Task: estimate the DFT-r2SCAN result for the Mn_Ru + H_i defect complex in hexagonal ruthenium (P6$_{3}$/mmc) (1.91 Å pair in a 96-site cell, 4 host atoms common to both first shells, H–Ru coordination number 5).
Answer: V$_{rel}$(pair) − ΣV_rel(isolated defects) -0.2 Å3, max. displacement of a matrix atom 0.04 Å, q$_{Bader}$(Mn) 0.71 e, minimum Mn-Ru distance 2.60 Å, displacement of Mn from the ideal lattice site 0.06 Å and q$_{Bader}$(H) -0.25 e

Q: What does DFT-r2SCAN give for the Ru-O pair (Ru on Ni's site and O off-centre on a vacant Ni site) in NiAl (Pm-3m) (CsCl type structure, 108-site supercell, 3.25 Å apart, on lattice sites 2.86 Å apart, sharing 2 host neighbours, O beside 4 Al and 1 Ni)?
A: The V$_{rel}$(pair) − ΣV_rel(isolated defects) is 0.8 Å3, the max. displacement of a matrix atom is 0.31 Å, the q$_{Bader}$(Ru) is -3.36 e, the minimum Ru-Al distance is 2.48 Å, the displacement of Ru from the ideal lattice site is 0.08 Å and the q$_{Bader}$(O) is -1.71 e.

Task: estimate the DFT-r2SCAN result for the Ti_Rh + O_i defect complex in cubic rhodium (Fm$\bar{3}$m) (3.19 Å pair in a 108-site cell, 2 host atoms common to both first shells, O–Rh coordination number 4).
Answer: V$_{rel}$(pair) − ΣV_rel(isolated defects) -0.1 Å3, max. displacement of a matrix atom 0.27 Å, q$_{Bader}$(Ti) 1.52 e, minimum Ti-Rh distance 2.65 Å, displacement of Ti from the ideal lattice site 0.04 Å and q$_{Bader}$(O) -0.86 e

Q: What does DFT-r2SCAN give for the substitutional Ni-F pair (both on Cu sites) in cubic copper (Fm$\bar{3}$m) (2.09 Å pair in a 108-site cell, parent sites 2.53 Å apart, 4 host atoms common to both first shells)?
A: The V$_{rel}$(pair) − ΣV_rel(isolated defects) is 0.5 Å3, the max. displacement of a matrix atom is 0.07 Å, the q$_{Bader}$(Ni) is 0.08 e, the minimum Ni-Cu distance is 2.47 Å, the displacement of Ni from the ideal lattice site is 0.03 Å and the q$_{Bader}$(F) is -0.74 e.